First-principles data

Si–N bond cleavage in the silicon oxynitride cluster model Si(OSiH$_{3}$)$_{2}$(OH)-NHSiH$_{3}$ by HF in aqueous solution, 3 additional explicit H₂O, etchant at 1 mol L⁻¹, associative reaction path by ωB97M-V/C-PCM//B3LYP-D4 (remark: this method missed its lab check; ωB97M-V's Si-N barriers are far below those from measured etch rates) -> Gibbs energy barrier at 25 °C (largest rise from the reactants or any minimum reached first) 61.0 kJ/mol, log10 of the Eyring rate per bond in s⁻¹ (25 °C, 1 mol/L of etchant) 2.1
aqueous reaction Si(OH)$_{3}$-NH$_{2}$ + OH⁻ (Si–N scission, SiN_x cluster model), 3 additional explicit H₂O, etchant at 1 mol L⁻¹, associative reaction path by ωB97M-V/C-PCM//B3LYP-D4 (remark: this method missed its lab check; ωB97M-V's Si-N barriers are far below those from measured etch rates) -> Gibbs energy barrier at 25 °C (largest rise from the reactants or any minimum reached first) 50.0 kJ/mol, log10 of the Eyring rate per bond in s⁻¹ (25 °C, 1 mol/L of etchant) 4.0